According to r2SCAN with spin–orbit coupling, CoYC (P4_2/mmc) has an orbital magnetic moment of cobalt with spins along c of 0.049 μB and an orbital moment per Co atom (M ∥ a) of 0.062 μB.
According to r²SCAN, rocksalt YP has a mean Y Bader volume of 15.0 Å³ and a mean P Bader volume of 30.9 Å³.
At the r²SCAN level, TiP-type ZrAs (P63/mmc) shows an average Bader charge of Zr of 1.65 e and an average Bader charge of As of -1.65 e.
At the r²SCAN level, SnFe4Nb (F-43m) shows an elastic modulus c11 of 249 GPa, an elastic modulus c12 of 117 GPa and an elastic modulus c44 of 97.7 GPa.